Calculated properties

HSE gives CdGa4P4Se in R3m (on the lattice of CdIn4P4Se) a computed smallest direct gap of 0.733 eV.